* gas-phase reaction SbH2(NHMe) → SbH + MeNH2: CCSD(T)//PBE0-D3(BJ) (remark: not checked against measurements) ΔH_298K for the reaction 72.1 kJ mol⁻¹
* gas-phase reaction Si3H8 → SiH3SiH + SiH4: CCSD(T)//PBE0-D3(BJ) ΔH_298K of reaction 224.1 kJ mol⁻¹
* the gas-phase reaction AlMe2(NiPr2) → AlMe2(NHiPr) + propene: ωB97M(2)//PBE0-D3(BJ) (remark: not checked against measurements) ΔH_298K for the reaction 59.9 kJ mol⁻¹
* gas-phase reaction CH3CH2CH2N(CH3)CH3 → CH3CH2CH2 + N(CH3)2: RPBE//PBE0-D3(BJ) (remark: not checked against measurements) ΔH_298K of reaction 261.0 kJ mol⁻¹
* gas-phase reaction CoCp(CO) + C6H5OH → CoH(OC6H5)Cp(CO), second reactant: a molecular model of a phenolic hydroxyl; surface modeled: an oxidised carbon mask, or a resist: ωB97M-V//ωB97X-D3(BJ) (remark: not checked against measurements) 298 K reaction enthalpy 25.2 kJ mol⁻¹, Gibbs free energy of the products relative to the reactants at 100 °C and 1 bar 100.0 kJ mol⁻¹, Gibbs free energy of the products relative to the reactants at 200 °C and 1 bar 121.0 kJ mol⁻¹, Gibbs free energy of the products relative to the reactants at 300 °C and 1 bar 142.0 kJ mol⁻¹, Gibbs free energy of the products relative to the reactants at 400 °C and 1 bar 162.9 kJ mol⁻¹
* gas-phase reaction Rh(iPr-amd)3 + NH3 → Rh(NH2)(iPr-amd)2 + HiPr-amd, iPr-amd: N,N'-diisopropylacetamidinato: PBE0-D3(BJ) (remark: not checked against measurements) ΔH_298K for the reaction 131.2 kJ mol⁻¹, reaction entropy at 298 K and 1 bar 101 J/(mol K)
* the gas-phase oxidative addition Rh(Me-amd)(CO)2 + HCl → RhH(Me-amd)Cl(CO)2, Me-amd: N,N'-dimethylacetamidinate: PW6B95-D3(BJ)//ωB97X-D3(BJ) (remark: the same calculation in ωB97M-V missed its lab check on transition metals' reaction enthalpies; a species has a lower, rearranged form; the path may end in a higher isomer of the product) 298 K reaction enthalpy -11.5 kJ mol⁻¹
* gas-phase reaction SiBr2(CH3)2 → SiBr(CH3)2 + Br: rev-vdW-DF2//PBE0-D3(BJ) (remark: not checked against measurements) ΔH_298K of reaction 388.1 kJ mol⁻¹
* the gas-phase ligand exchange TaBr5 + Al(C2H5)3 → Ta(C2H5)Br4 + Al(C2H5)2Br: PW6B95-D3(BJ)//ωB97X-D3(BJ) (remark: not checked against measurements) 298 K reaction enthalpy -54.0 kJ mol⁻¹
* gas-phase reaction Al(CH3CH(CH3)O)I2 → AlHI2 + CH3C(CH3)O: optB88-vdW//PBE0-D3(BJ) (remark: not checked against measurements) ΔH_298K of reaction 168.8 kJ mol⁻¹
* the gas-phase addition Nb((CH3)3CN)(N(CH3)2)3 + NH3 → Nb((CH3)3CNH)(N(CH3)2)3(NH2): PW6B95-D3(BJ)//ωB97X-D3(BJ) (remark: not checked against measurements) 298 K reaction enthalpy -8.3 kJ mol⁻¹
* gas-phase reaction Y(OiPr)3 + NH3 → Y(NH2)(OiPr)2 + iPrOH: CCSD(T)//PBE0-D3(BJ) (remark: not checked against measurements) ΔH_298K for the reaction 82.2 kJ mol⁻¹